Simulation summary

| Formula | Symmetry | Case | Functional | Remark | Result |
|---|---|---|---|---|---|
| trirutile-type magnesium tantalate | - | antisite Mg on the Ta sublattice (MgTa) | r2SCAN with HSE06 band edges | further charges may be stable | zero-phonon line energy E_ZPL for capture of an electron by the defect with charge -2 3.45 eV; reorganisation energy λ for electron capture by a centre of charge -2 1.79 eV; average phonon energy ⟨ħω⟩ for electron trapping at a defect of charge -2 53 meV; lower limit of the Huang-Rhys parameter for electron capture at q = -2 33.7; classical barrier for nonradiative electron capture in the -2 charge state 0.39 eV; vertical emission energy for radiative electron capture by the -2 state 1.66 eV |
| Au3ScO6 | P-1 | interstitial O | r2SCAN with HSE06 band edges | further charges may be stable | E_ZPL (hole capture, initial charge -1) 2.08 eV; reorganisation energy λ for hole capture by a centre of charge -1 1.51 eV |
| orthorhombic B5Bi3O12 | Pnma | Pb dopant on a Bi site (PbBi), 4c site (0.04, 0.25, 0.19) | r2SCAN+rVV10 with HSE06 band edges | further charges may be stable | zero-phonon line energy E_ZPL for capture of an electron by the defect with charge 0 3.80 eV; reorganisation energy λ for electron capture by a centre of charge 0 1.39 eV; average phonon energy ⟨ħω⟩ for electron trapping at a defect of charge 0 73 meV; lower limit of the Huang-Rhys parameter for electron capture at q = 0 19.0; classical barrier for nonradiative electron capture in the 0 charge state 1.05 eV; vertical emission energy for radiative electron capture by the 0 state 2.41 eV |
| orthorhombic lithium hexafluoroaluminate | Pna2_1 | Al interstitial (Al_i) | r2SCAN with HSE06 band edges | further charges may be stable | E_ZPL (hole capture, initial charge +1) 7.10 eV; reorganisation energy λ for hole capture by a centre of charge +1 2.64 eV; avg. phonon energy (h⁺ capture at q = +1) 50 meV; Huang–Rhys factor (lower bound) for hole capture in the +1 charge state 52.6; classical hole capture barrier from the configuration coordinate diagram (initial charge +1) 1.87 eV; Eem (radiative h⁺ capture, initial charge +1) 4.45 eV |